Task: estimate the PBE result for TiMoN2(10-10) surface (P-3m1, No. 164) (d_slab = 4.9 Å).
Answer: DOS within ~0.2 eV of EF 0.515 states/eV per atom

Task: estimate the r²SCAN+rVV10 result for the neutral O vacancy (V_O) (site 2 of 3) in Ruddlesden–Popper Ba3Zr2O7 (24 atoms per supercell, pure elements as reference) (remark: doubtful: it includes the strain energy of another functional's geometry).
Answer: formation energy E_f 7.0 eV

Task: estimate the PBEsol result for PtNiGeSi(110) surface (Pmm2, No. 25) (d_slab = 7.1 Å).
Answer: average nearest-neighbor distance 2.366 Å, film thickness t from the outermost nuclear positions 4.997 Å and minimum nearest-neighbour distance 2.287 Å

Q: What does TPSS give for a Br dopant on a Se site (Br_Se) in GeSb2Se2Te2 (R-3m, No. 166) (on 1 of 8 sublattice sites)?
A: The DOS within ~0.4 eV of EF is 0.322 states/eV per atom.

As measured, HgTe (F-43m) has an ionisation energy of 5.5 eV (photoelectric threshold).
Q: What does HSE06 give for the (110) surface of HgTe (F-43m) (9.2 Å film)?
A: The valence band maximum below the vacuum level is 5.4 eV.

When VO2 (P42/mnm) is measured, a = 4.549 Å (tetragonal).
Task: estimate the PBE result for rutile vanadium dioxide.
Answer: length of lattice vector a 4.590 Å and c lattice constant 2.843 Å

Q: What does optB88-vdW give for a neutral Ga-on-In antisite (Ga_In) in InGaS3 (R32, No. 155) (30 atoms per supercell, pure elements as reference) (remark: doubtful: it includes the strain energy of another functional's geometry)?
A: The formation energy E_f is 0.1 eV.

Q: What does PBEsol give for Fe2CoNi3O8 (R-3m, No. 166) (remark: doubtful)?
A: The net magnetic moment μ is 0.4 μB/atom.